Formula & Space group & Case & Theory & Remark & Result \\
\hline
Ni$_{2}$Ca$_{3}$Sr$_{2}$ & No. 12 & on the lattice of Sr2Ca3Pt2 & GGA-PBEsol & - & elastic Debye temperature 219.2 K \\
CuK$_{2}$Rb$_{3}$AsP & No. 166 & R-3m order with 0% unlike pairs & HSE & - & density 3.231 g/cm³; mean distance to the nearest neighbour 3.027 Å; lattice constant a 5.815 Å; lattice constant c 53.09 Å \\
TaSn2S6 & R-3 & - & r²SCAN+rVV10 & - & lattice constant a 6.345 Å; lattice constant c 17.56 Å; density 4.969 g/cm³; mean distance to the nearest neighbour 2.497 Å; shortest distance from Ta to its first shell of neighbours 2.470 Å; longest distance from Ta to its first shell of neighbours 2.470 Å \\
B$_{5}$P$_{2}$AsSb$_{2}$ & No. 1 & P1 order with 56% unlike pairs & LDA & doubtful: it includes the strain energy of another functional's geometry & energy relative to the C2 order 7.107 meV/atom \\